DFT-PBEsol gives a neutral C self-interstitial in carbon in Fd-3m (32-atom supercell, elemental reference states) (remark: doubtful: it includes the strain energy of another functional's geometry) a formation energy of 11.19 eV.
WC predicts that a neutral Se-on-S antisite (site 2 of 2) in Pb5S4Se in C2/m (30-atom cell, from the pure elements) (remark: doubtful: it includes the strain energy of another functional's geometry) has a formation energy of 0.26 eV.
DFT (LDA) predicts that neutral antisite Ga on the As sublattice (site 3 of 4) in ordered Ga0.2Al0.8As0.8Sb0.2 in R3m (40-atom supercell, elemental reference states) (remark: doubtful: it includes the strain energy of another functional's geometry) has a formation energy of 2.09 eV.
DFT (LDA) predicts that a neutral O interstitial in ZrMoN2 in P-6m2 (32-atom cell, from the pure elements) (remark: doubtful: it includes the strain energy of another functional's geometry) has a formation energy of -1.81 eV.
DFT-PBE gives a neutral Al vacancy (4-fold site) in RuCuAl4 in R-3m (24-atom supercell, elemental reference states) (remark: doubtful: it includes the strain energy of another functional's geometry) a formation energy of 2.40 eV.
DFT (r2SCAN) gives neutral antisite Sc on the Co sublattice (6-fold site) in Sc4Co7Ge6 in Im-3m (34-atom supercell, elemental reference states) a formation energy of 1.18 eV.
AM05 predicts that a neutral Nb vacancy in ilmenite-type sodium metaniobate (40-atom supercell, elemental reference states) (remark: doubtful: it includes the strain energy of another functional's geometry) has a formation energy of 17.25 eV.
DFT-PBEsol predicts that neutral antisite Pt on the Ir sublattice in IrPt in R-3m (Ir-rich limit, 32-atom supercell) (remark: doubtful) has a formation energy of -0.28 eV.